Compound	Space group	Theory	Remark	Energy relative to the composition-weighted average of Li2O and Rb2O in their Fm-3m forms [meV/atom]
RbLi7O4	P-43m	hybrid DFT (HSE06)	doubtful: the cell and its end members may not have kept one structure	320.5
ordered Rb1.25Li0.75O	P-43m	MACE-MPA-0 (machine-learned potential)	doubtful: the cell and its end members may not have kept one structure	384.8